At the GGA-PBEsol level, CsCuAs [C2/m] (-1% biaxial strain in the (100) plane) (remark: doubtful: the k-mesh, or the interpolation on it, may be too coarse) shows an energy relative to the unstrained structure of 1.276 meV atom⁻¹ and an avg. in-plane stress (+ = tension) of -0.586 GPa.
According to GGA-PBEsol, NbTaO5 [Pm] (+1.6% biaxial strain parallel to (001)) has an energy relative to the unstrained structure of 9.448 meV atom⁻¹ and an avg. in-plane stress (+ = tension) of 7.211 GPa.
At the r²SCAN level, LaSO [Cmce] (-1.2% biaxial strain in the (010) plane) shows an energy relative to the unstrained structure of 3.102 meV atom⁻¹ and an avg. in-plane stress (+ = tension) of -2.089 GPa.
At the CHGNet 0.3.0 (machine-learned potential) level, ordered Zn0.5Cd0.5GePAs [C2] ([010]–[100] shear strain: +3%) shows an energy relative to the unstrained structure of 0.533 meV atom⁻¹ and a shear stress of 0.270 GPa.